## CuAl5 [P4/mmm]
r²SCAN results
ρ_calc: 3.663 g cm⁻³
mean nearest-neighbour (NN) spacing: 2.693 Å
cell parameter a: 2.796 Å
cell length c: 11.51 Å
⟨d⟩ from the Cu site to its 12 NNs: 2.659 Å